crystal	symmetry	case	theory	remark	result
sinoite (Si₂N₂O)	-	(010) biaxial strain, ε_∥ = +2.4%, ε_⊥ = 0	PBEsol	-	calculated E_g^dir 4.465 eV
Sn₂Si₅	R3m, rhombohedral	-	GFN1-xTB (tight binding)	-	atomic volume 24 Å^3/atom
ordered K₁.₅Na₀.₅TeO₃	P-3, trigonal	-	PBE+D3(BJ)	-	electron band mass 1.19 mₑ
CdPtH₆	R-3, rhombohedral	-	LDA	-	atomic volume 9 Å^3/atom
Fe₂Co₃O₅	C2/m, monoclinic	-	PBE+U	-	highest spin magnetic moment among all atomic sites 3.770 Bohr magnetons
Cr₃Ru₃P₂	Pm, monoclinic	-	PBEsol	-	mean first-shell distance ⟨R⟩ for the Cr site 2.602 Å
HfMoN₂	P-3m1, trigonal	-	PET-OMat-S (machine-learned potential)	without LO-TO splitting	highest Γ-point phonon frequency 509 cm-1
AlGa₅Se₆	-	free-standing 2D crystal	PBE	without LO-TO splitting	highest Γ-point phonon frequency 380 cm-1